First-principles data

| Formula | System | Theory | Isotropic on-site force constant of Sb [eV/Å²] |
|---|---|---|---|
| ZnTe | substitutional Sb impurity at the Te site, in the q = -1 charge state | GGA-PBEsol | 10.2 |